DFT results

We ran HSE06 hybrid DFT on Ba2Bi2O5 (P21/m) and found that its calculated minimum direct band gap is 3.31 eV, its calculated band gap including spin-orbit coupling is 3.25 eV, its volumetric mass density is 6.54 g/cm3 and its decomposition energy (negative if stable) is -29 meV atom⁻¹. We ran HSE06 hybrid DFT on beta-HgB4O7 and found that its calculated minimum direct band gap is 3.70 eV, its calculated band gap including spin-orbit coupling is 3.54 eV, its volumetric mass density is 6.00 g/cm3 and its decomposition energy (negative if stable) is 65 meV atom⁻¹. We ran HSE06 hybrid DFT on orthorhombic MgTe2O5 (Pbcn) and found that its calculated minimum direct band gap is 3.37 eV. When Cd3PCl3 (P-3m1) is calculated with HSE06 hybrid DFT, the calculated minimum direct band gap is 3.08 eV.